DFT results

compound; space group; method; result
Al2ZnLa3; P-3m1; r2SCAN; "3p orbital population per Al atom (occupied states) 2.0; occupied Al 3p band center relative to the Fermi level -1.31 eV"
K2Cu(SeO4)2·6H2O; P21/c; r2SCAN; "density-of-states mass of conduction electrons 15 m_e; electron effective density of states (Nc) at room temperature 1.4e+21 cm^-3; energy separation to the next conduction band of the same spin 0.00 eV; spin splitting between the conduction band edges 1.80 eV; valence band DOS mass 16 m_e; effective density of states for holes at room temperature 1.6e+21 cm^-3"